Simulation summary

Calculations on an individual Au atom on the (110) surface of Mo with transition-state theory on RPBE with r²SCAN+rVV10's prefactor (remark: the same calculation in r2SCAN+rVV10 missed its lab check on barriers; only a scale, as the barrier is under 3 kT) yield a hopping rate per path in the easiest direction at 400 °C of 3.6e+10 s⁻¹.
Calculations on a single Cu adatom on the Ru_0.75Pd_0.25 top layer of Ru(0001) with transition-state theory on r²SCAN+rVV10 (remark: not checked against measurements; the added element's arrangement is assumed) yield a hopping rate per path in the easiest direction at 25 °C of 1e+07 s⁻¹, a hopping rate per path in the easiest direction at 100 °C of 1.2e+08 s⁻¹, a hopping rate per path in the easiest direction at 250 °C of 1.9e+09 s⁻¹ and a hopping rate per path in the easiest direction at 400 °C of 9e+09 s⁻¹.
Calculations on Co adatom on Co(1 ML)/Cu(100), pseudomorphic with transition-state theory on RPBE with PBEsol's prefactor (remark: not checked against measurements; the added element's arrangement is assumed) yield a hopping rate per path in the easiest direction at 25 °C of 5.2 s⁻¹, a hopping rate per path in the easiest direction at 100 °C of 1200 s⁻¹, a hopping rate per path in the easiest direction at 250 °C of 620000 s⁻¹ and a hopping rate per path in the easiest direction at 400 °C of 1.9e+07 s⁻¹.
Calculations on Co adatom (single) on Co(0001), top layer Co_3Al in composition with transition-state theory on RPBE (remark: not checked against measurements; the added element's arrangement is assumed) yield a hopping rate per path in the easiest direction at 25 °C of 33 s⁻¹, a hopping rate per path in the easiest direction at 100 °C of 5200 s⁻¹, a hopping rate per path in the easiest direction at 250 °C of 1.7e+06 s⁻¹ and a hopping rate per path in the easiest direction at 400 °C of 4.1e+07 s⁻¹.
With transition-state theory on PBEsol, we obtain for a single W adatom on W(211) (remark: the same calculation in r2SCAN+rVV10 missed its lab check on barriers) a hopping rate per path in the easiest direction at 25 °C of 0.019 s⁻¹, a hopping rate per path in the easiest direction at 100 °C of 12 s⁻¹, a hopping rate per path in the easiest direction at 250 °C of 20000 s⁻¹ and a hopping rate per path in the easiest direction at 400 °C of 1.2e+06 s⁻¹.